DFT results

According to optB88-vdW//rev-vdW-DF2, the reaction Ni(iPr-dad)2* → Ni(CH3CH(CH3)NCHCNCH(CH3)CH3)(iPr-dad)* + H* on Si-terminated NiSi2(111) (iPr-dad: 1,4-diisopropyl-1,4-diazabutadiene) (remark: this method puts whole depositions too far uphill) has a reaction energy with each species adsorbed separately of -2.08 eV.

At the rev-vdW-DF2 level, dissociation of adsorbed SiHI$_2$ into adsorbed SiHI and an adsorbed I atom on Si-terminated PtSi(011) (axes b < a < c) (remark: not checked against measurements) shows a reaction energy with each species adsorbed separately of -0.43 eV.

At the r²SCAN+rVV10 level, the reaction I* + H* → HI(g) (recombinative desorption) at neighbouring atoms of two dimers in one row (Ge-I and Ge-H) on otherwise H-terminated Si(001)-(2×1) (cell cross-section 2.36 nm² parallel to the surface) (remark: not checked against measurements) shows a reaction energy to the separated products of 2.71 eV.

According to r²SCAN+rVV10//rev-vdW-DF2, the reaction TaH* + H* → Ta* + H2* on Si-terminated TaSi2(10-12) (remark: this method puts whole depositions too far uphill; the surface itself rearranges) has a reaction energy with each species adsorbed separately of 1.07 eV.